Q: What does scalar-relativistic ωB97M-V give for the isolated neutral Rh–I diatomic system (lowest electronic state found, relative to the separate atoms) (remark: not checked against measurements)?
A: The V(r = 1.4 Å) is 45.34 eV, the V(r = 1.5 Å) is 28.17 eV, the V(r = 1.6 Å) is 17.03 eV, the V(r = 1.8 Å) is 5.028 eV, the V(r = 2 Å) is -0.031 eV and the V(r = 2.2 Å) is -2.079 eV.